First-principles data

CH3CH2I* → CH2CH2I* + H* on Ru(0001) precovered with 9.8 O/nm², in-plane cell area 1.02 nm² | r2SCAN+rVV10//rev-vdW-DF2 (remark: the same calculation in rev-vdW-DF2 missed its lab check on clean surfaces' barriers; the barrier may be too high, as the path starts above the reactants' lowest state; any barrier to entering the layer is left out) | E_a,app (from the gas-phase reactant): -0.28 eV
dissociation of adsorbed CuI into Cu and I on the Al-terminated (001) surface of θ-CuAl2 at a C2H5 precoverage of 6.2 nm⁻², in-plane cell area 1.46 nm² | RPBE//rev-vdW-DF2 (remark: the layer has a lower arrangement that the search missed; the barrier may be too high, as the path starts above the reactants' lowest state; the saddle has no imaginary mode on a rigid slab; the surface itself rearranges) | E_a,app (from the gas-phase reactant): -0.53 eV | ΔE_a,app (covered − clean), with gas-phase reference states: 1.60 eV
reaction IrCp(CO)2* → Ir(cyclo[CCHCHCHCH])(CO)2* + H* on Ir(211) precovered with 7.7 CO per nm², in-plane cell area 1.82 nm² | optB88-vdW//rev-vdW-DF2 (remark: the same calculation in rev-vdW-DF2 missed its lab check on clean surfaces' barriers) | E_a,app (from the gas-phase reactant): -1.94 eV | ΔE_a,app (covered − clean), with gas-phase reference states: 2.09 eV
WO2Cl2* dissociation into WOCl2* and O* on the Si-terminated (112) surface of tetragonal WSi2 with 5.6 preadsorbed I atoms per nm², in-plane cell area 1.24 nm² | optB88-vdW//rev-vdW-DF2 (remark: the same calculation in rev-vdW-DF2 missed its lab check on clean surfaces' barriers; the surface itself rearranges; counts from the reactant's rearranged layer; the top may be too high, as its layer is in a higher form than the reactant's; may include a further rebuilding of the surface) | E_a,app (from the gas-phase reactant): -0.54 eV | ΔE_a,app (covered − clean), with gas-phase reference states: 1.41 eV
cyclo[C(CH3)(SiI3)CHCHCHCH]* → cyclo[C(CH3)(SiI2)CHCHCHCH]* + I* over Si-terminated HfSi(210) in the b < c < a axis setting | r2SCAN+rVV10//rev-vdW-DF2 (remark: the same calculation in rev-vdW-DF2 missed its lab check; the barrier may be too low, as DFT didn't follow the whole path; it probably has a faster way to split) | E_a,app (from the gas-phase reactant): -2.42 eV
SiCl3–Cl bond-breaking step SiCl4* → SiCl3* + Cl* on Si-terminated t-MoSi2(112) with 4.0 N(CH3)2 nm⁻² preadsorbed, in-plane cell area 1.24 nm² | RPBE//rev-vdW-DF2 (remark: the barrier may be too low, as DFT didn't follow the whole path) | E_a,app (from the gas-phase reactant): 1.46 eV
the reaction O2* → 2 O* on Rh(111) precovered with 1.9 (MeCp) per nm², 1.57 nm² cell | rev-vdW-DF2 (remark: this method missed its lab check on clean surfaces' barriers; any barrier to entering the layer is left out) | E_a,app (from the gas-phase reactant): -1.84 eV
Ta(CH3)3Cl2* → Ta(CH3)2Cl2* + CH3* on I-precovered, Si-terminated TaSi2(10-12) (6.5 I/nm²), in-plane cell area 1.53 nm² | rev-vdW-DF2 (remark: this method missed its lab check on clean surfaces' barriers; the surface itself rearranges; the layer rearranges into a higher form than its reference, and a lower one may exist; the search may have missed a lower arrangement of the layer; only an estimate, as no saddle converged) | E_a,app (from the gas-phase reactant): 1.34 eV
N(CH3)2 dissociation step Mo((CH3)3CN)2(N(CH3)2)2* → Mo((CH3)3CN)2(N(CH3)2)* + N(CH3)2* on Mo(110), CO precoverage 9.1 nm⁻², in-plane cell area 1.75 nm² | optB88-vdW//rev-vdW-DF2 (remark: the same calculation in rev-vdW-DF2 missed its lab check on clean surfaces' barriers; any barrier to entering the layer is left out) | E_a,app (from the gas-phase reactant): -1.41 eV
the reaction AlF3* → AlF2* + F* on Al-terminated Al3Ta(110) precovered with 8.6 C per nm², 1.4 nm² cell | optB88-vdW//rev-vdW-DF2 (remark: the same calculation in rev-vdW-DF2 missed its lab check on clean surfaces' barriers; the layer has a lower arrangement that the search missed; the surface itself rearranges; counts from the reactant's rearranged layer; the top may be too high, as its layer is in a higher form than the reactant's; may include a further rebuilding of the surface; any barrier to entering the layer is left out) | E_a,app (from the gas-phase reactant): -2.45 eV
hydrogen loss from adsorbed SiH2Cl2 (SiH2Cl2* → SiHCl2* + H*) on the Si-terminated C54-TiSi2(111) slab carrying 10.3 preadsorbed CH3/nm², in-plane cell area 1.36 nm² | rev-vdW-DF2 (remark: this method missed its lab check on clean surfaces' barriers; the layer has a lower arrangement that the search missed; the surface itself rearranges; counts from the reactant's rearranged layer; may include a further rebuilding of the surface; the barrier may be too low, as DFT didn't follow the whole path) | E_a,app (from the gas-phase reactant): 1.48 eV
reaction AlH3(N(CH3)3)* → AlH2(N(CH3)3)* + H* on Al-terminated γ-TiAl(110) precovered with 7.3 Br per nm², in-plane cell area 1.37 nm² | rev-vdW-DF2 (remark: this method missed its lab check on clean surfaces' barriers; the layer has a lower arrangement that the search missed; the surface itself rearranges; counts from the reactant's rearranged layer; the top may be too high, as its layer is in a higher form than the reactant's; may include a further rebuilding of the surface; any barrier to entering the layer is left out) | E_a,app (from the gas-phase reactant): -1.76 eV